clean RuAl(110), surface Ru atom (bonded to H, 6 Al and 4 Ru, and to Si of the adsorbate; 0.1 Å above the adsorbate-free surface's top heavy atom; one of 2 alike) beside reacted SiH3(NMe2) (split into C2H7NSi (on Al and Ru) and 2 × H (on Ru)), θ = 1.00 nm⁻²
functional: PBEsol ΔSCF on r2SCAN+rVV10 geometries
remark: its lab check passed, but had no case like this; other products may be lower
Ru 3d5/2 CLS relative to the substrate component: 0.23 eV